Computed values

With DFT-r2SCAN, we obtain for MnSr3N3 (P63/m, No. 176) ((0001) biaxial strain, ε = +0.5%) a volume of 19 Å³ per atom.